Simulation summary

## Lu2ZnSe4 in Fd-3m
HSE06 results
calculated least direct gap: 1.09 eV

## RbVB2O6 in Pna21
r2SCAN results
remark: without LO-TO splitting
top optical phonon: 1501 cm⁻¹

## CrB-type niobium monoboride in Cmcm
r2SCAN results
net moment: 0.00 μB per atom

## Sr3SnSeS3 in R3m
a calculation of effective masses (r2SCAN on HSE06's structure, without spin-orbit coupling) results
distance from the holes' edge to the other spin's: 0.00 eV
mean mass of the heavier carrier in r2SCAN: 0.50 mₑ

## NaAlWO5 in Cc
r2SCAN results
volume: 12.5 Å³ per atom

## AuBe in P213
PBEsol results
resistivity at 300 K of a square wire 8 nm wide: 43.2 μΩ cm

## Li2ZnSiS4 in I-4
a calculation of effective masses (r2SCAN on HSE06's structure, without spin-orbit coupling) results
hole mass in the lightest direction: 1.01 mₑ
hole mass in the heaviest direction: 1.99 mₑ
holes' distance to the next band at their edge: 0.30 eV
electrons' least distance to the next band, among the states near their edge: 0.47 eV
holes' least distance to the next band, among the states near their edge: 0.20 eV

## RbZn4AsP2 in R-3m
r2SCAN results
volume: 21.3 Å³ per atom